- Mg6ZnIn2 (P-62m, hexagonal): SevenNet-0 (machine-learned potential) volume 22 Å³ per atom
- alpha-lithium azide(010) surface, 11.5-Å-thick slab: HISS valence band maximum below the vacuum level 7.1 eV